Calculated properties

At the r2SCAN+rVV10 level, monoclinic O5Pb3Ti in P2_1 shows an enthalpy of formation of -1.96 eV/atom. At the r²SCAN level, a (2-1-13)-oriented surface of rhombohedral GeNb6Ta2 in R-3 shows an E_surf of 2.24 J/m².